DFT results

| crystal | space group | system | theory | remark | result |
|---|---|---|---|---|---|
| Cu7Cd | Fm-3m | +1.5% uniaxial strain along [001] | PET-OMat-S (machine-learned potential) | - | strain-induced change in total energy 0.550 meV per atom; axial stress under uniaxial loading (tensile positive) 0.922 GPa |
| C4H9N5 | C2/c | -0.5% biaxial strain in the (001) plane | optB88-vdW | - | strain-induced change in total energy 0.061 meV per atom; avg. in-plane stress (+ = tension) -0.266 GPa |
| Li2RbBrCl2 | Immm | +0.8% uniaxial deformation along [010] | r²SCAN | - | strain-induced change in total energy 0.108 meV per atom; axial stress under uniaxial loading (tensile positive) 0.178 GPa |
| Zr2N2O | C2/m | +2% biaxial strain in the (100) plane | GGA-PBEsol | - | strain-induced change in total energy 9.899 meV per atom; avg. in-plane stress (+ = tension) 6.339 GPa |
| AlIn4P4Sb | R3m | +1% uniaxial deformation along [0001] | MACE-MPA-0 (machine-learned potential) | - | strain-induced change in total energy 0.732 meV per atom; axial stress under uniaxial loading (tensile positive) 0.863 GPa |
| AuNaC2 | P4/mmm | -1% (001) biaxial strain | SCAN+rVV10 | - | strain-induced change in total energy 0.670 meV per atom; avg. in-plane stress (+ = tension) -0.339 GPa |
| Sn5Pb3Si2 | Imm2 | -4.5% biaxial strain in the (010) plane | r²SCAN | doubtful | strain-induced change in total energy 33.28 meV per atom |
| Sn2Ca4S3O5 | Pm | -1% (001) biaxial strain | r²SCAN | - | strain-induced change in total energy 1.884 meV per atom; avg. in-plane stress (+ = tension) -1.585 GPa |
| Bi2Fr9Sb | Immm | -1.5% (010) biaxial strain | PET-MAD-S 1.6 (machine-learned potential) | doubtful: it relaxed to a cell whose proportions differ from the given one's by over 8% | strain-induced change in total energy 2.112 meV per atom; avg. in-plane stress (+ = tension) -0.352 GPa |
| CoTi | Pm-3m | -2% (110) biaxial strain | MACE-MPA-0 (machine-learned potential) | - | strain-induced change in total energy 7.370 meV per atom; avg. in-plane stress (+ = tension) -4.611 GPa |
| Zn3SSeTe | Imm2 | +1.5% uniaxial deformation along [010] | Stillinger-Weber (force field) | - | strain-induced change in total energy 1.751 meV per atom; axial stress under uniaxial loading (tensile positive) 1.549 GPa |
| Al4CuAg2 | R3m | -3% biaxial strain in (0001), no Poisson relaxation | EAM (force field) | doubtful: it relaxed to a cell whose proportions differ from the given one's by over 8% | strain-induced change in total energy 25.70 meV per atom; avg. in-plane stress (+ = tension) -9.029 GPa |
| HgCdZn3SeTe4 | Pm | -3% uniaxial deformation along [010] | SevenNet-l3i5 (machine-learned potential) | - | strain-induced change in total energy 3.637 meV per atom; axial stress under uniaxial loading (tensile positive) -1.244 GPa |
| Ge4Sn4S2Te5Se | P2/m | +3% biaxial strain in (001), no Poisson relaxation | r²SCAN | - | strain-induced change in total energy 12.60 meV per atom; avg. in-plane stress (+ = tension) 1.727 GPa |
| TiZrHf2O8 | P-42m | +1% biaxial strain in (001), no Poisson relaxation | r²SCAN | - | strain-induced change in total energy 3.164 meV per atom; avg. in-plane stress (+ = tension) 5.521 GPa |
| Co6Mn5Si | Immm | +3% (001) biaxial strain | MACE-MPA-0 (machine-learned potential) | - | strain-induced change in total energy 22.40 meV per atom; avg. in-plane stress (+ = tension) 9.615 GPa |